Compound	Symmetry	Case	Theory	Remark	E_vac − E_CBM [eV]	measured
(021) LuBiO4 surface	C2/c, No. 15	terminated by a half-occupied layer of O, with a half-occupied layer of O and O beneath, from the bulk band edges	hybrid DFT (HSE06)	-	5.45	-
SrZn(CO3)2	R-3	(01-12) surface, ending in half a plane of O over C, O, half a plane of O and SrZn, from the bulk band edges	hybrid DFT (HSE06)	-	2.04	-
(001) RbFeS2 surface	Immm, No. 71	Rb-terminated, with S beneath, from the bulk band edges	hybrid DFT (HSE06)	-	2.25	-
FeGaF6	R-3	(10-14) surface, ending in 2 F over FeGaF2, from the bulk band edges	r²SCAN+U	-	7.48	-
Ba3Ir(CN)3	P63/m	(0001) surface, ending in Ba3Ir(CN)3 over Ba3Ir(CN)3, from the bulk band edges	DFT (r2SCAN)	-	1.56	-
(201) TlPrMo2O8 surface	P4/nnc, No. 126	terminated by O (out of Mo2O2), with O, a half-occupied layer of Mo2O2, O, TlPrO2, O, O, Mo2O (out of Mo2O2) and O beneath, from the bulk band edges	DFT (r2SCAN)	4f levels left out	3.97	-
(10-1) alpha-Mg2V2O7 surface	-	O-terminated, with O, O and MgV beneath, from the bulk band edges	DFT (r2SCAN)	-	4.69	-
(010) Hg2ZnTe3 surface	Cc, No. 9	HgZnTe-terminated, with Te beneath, from the bulk band edges	r²SCAN+rVV10	-	4.94	-
Y2WO6	P212121	(011) surface, ending in half a plane of O over O, from the bulk band edges	hybrid DFT (HSE06)	-	2.24	-
NaNiF3	Pnma	(100) surface, ending in 2 F over Na, from the bulk band edges	r²SCAN+U	-	2.80	-
(100) tetragonal YOF surface	-	YOF-terminated, with YOF beneath, from the bulk band edges	hybrid DFT (HSE06)	-	-0.61	-
(010) PtSnS surface	Pca21, No. 29	S-terminated, with Pt beneath, from the bulk band edges	hybrid DFT (HSE06)	-	5.03	-
CuZn2InSe4	I-42m	(110) surface, ending in Se over 2 Zn, from the bulk band edges	DFT (r2SCAN)	-	4.65	-
cinnabar-type HgSe	P3221	(11-20) surface, ending in Hg over 2 Se and 2 Hg, from the bulk band edges	r²SCAN+rVV10	-	4.52	-
(110) Be2C surface	Fm-3m, No. 225	Be2C-terminated, with Be2C beneath, from the bulk band edges	DFT (r2SCAN)	-	3.18	-
BaMnO(BO3)	Pnma, No. 62	(001) surface plane, O-terminated, with B, 2 O, Ba and O beneath, from the bulk band edges	hybrid DFT (HSE06)	-	2.22	-
BaMn3(PO4)3	Imma	(011) surface, ending in half a plane of MnO4 over 2 Mn, from the bulk band edges	DFT (r2SCAN)	-	5.43	-
(101) In2GeSe surface	I-42d, No. 122	terminated by a half-occupied layer of In, with Se beneath, from the bulk band edges	r²SCAN+rVV10	-	4.77	-
(100) Sr2CaSbN surface	P4/mmm, No. 123	terminated by a half-occupied layer of SrCaN, with SrSb beneath, from the bulk band edges	r²SCAN+rVV10	-	1.70	-
(10-10) Y6ZnGe2S14 surface	P3, No. 143	S-terminated, with S and Y beneath, from the bulk band edges	hybrid DFT (HSE06)	-	3.52	-
(10-11) KLaFe(CN)6 surface	P-31c, No. 163	terminated by a half-occupied layer of FeN2, with K beneath, from the bulk band edges	DFT (r2SCAN)	-	2.05	-
(11-20) KPO2NH surface	R-3, No. 148	K-terminated, with O beneath, from the bulk band edges	DFT (r2SCAN)	-	-0.03	-
(100) Sr4SnSe5 surface	I4, No. 79	terminated by a half-occupied layer of SnSe, with SrSe beneath, from the bulk band edges	hybrid DFT (HSE06)	-	2.08	-
CuInS2	Pna21	(010) surface, ending in S over CuIn, from the bulk band edges	hybrid DFT (HSE06)	-	4.63	CuInS2 (chalcopyrite, I-42d): electron affinity 4.04 eV